Simulation summary

Crystal	Symmetry	System	Method	Remark	Result
HfZr3S2Se4Te2	Cm	-	PET-OMat-S (machine-learned potential)	doubtful: it includes the strain energy of another functional's geometry	energy of formation -1.3 eV per atom
Pb3Sn2SeTe4	I4mm	-	r2SCAN+rVV10	doubtful: the gap is so narrow that the bands may be inverted	mean electron mass 0.23 electron masses
Pb₅S₄Te	R3̄m	-	PET-OMat-S (machine-learned potential)	-	energy of formation -0.5 eV per atom
AuGeSb	P213	on the lattice of AuSnSb	PET-OMat-S (machine-learned potential)	without LO-TO splitting	top optical phonon 139 cm⁻¹